## gas-phase reaction SnMe2(OH)2 → SnMe2(OH) + OH
CCSD(T)//PBE0-D3(BJ) results
remark: not checked against measurements
reaction enthalpy for bond cleavage at 298 K: 401.5 kJ mol⁻¹

## the gas-phase reaction BF3(C2H4) → BF3 + C2H4
ωB97M-V//PBE0-D3(BJ) results
remark: this method missed its lab check; a ligand is only loosely held
reaction enthalpy for bond cleavage at 298 K: 11.1 kJ mol⁻¹
ΔG$_{r}$ at 298 K and 1 bar: -19 kJ mol⁻¹
ΔG$_{r}$ at 500 K and 1 bar: -41 kJ mol⁻¹
ΔG$_{r}$ at 700 K and 1 bar: -64 kJ mol⁻¹